Calculated properties

formula, symmetry, case, functional, frequency of the lowest Γ-point optical mode (negative values denote imaginary frequencies) [1/cm]
Mg2BrI3, Pm, -1.5% uniaxial strain along [010], r2SCAN+D3(BJ), 67.03
orthorhombic Sn3Si6C, #44, (001) in-plane biaxial strain of +1%, DFT (PBEsol), 53.58